DFT results

Q: What does r²SCAN molecular dynamics give for the recoil ejection of HfF from the surface of hydroxylated monoclinic HfO2(001), with 7.6 bridging OH per nm², then modified (added HF: 5.7 per nm²) (kick along the outward normal to the group HfF as a whole, which has 5 Hf-O and 1 Hf-F bonds to the surface and whose Hf lies 1.93 Å below the highest atom, 1.06 nm² cell at 0 K, one trajectory after a recoil of 13.02 eV, the departing fragment being the kicked atoms with any ligands that hung on them, less any that have broken away) (remark: may be off, as the trajectory didn't conserve energy well)?
A: The restoring force on the departing fragment at 200.8 fs is 0.30 eV/Å, the restoring force on the departing fragment at 263.8 fs is 0.83 eV/Å, the restoring force on the departing fragment at 347.6 fs is -0.95 eV/Å, the restoring force on the departing fragment at 435.7 fs is 1.34 eV/Å and the restoring force on the departing fragment at 515.44 fs is -1.49 eV/Å.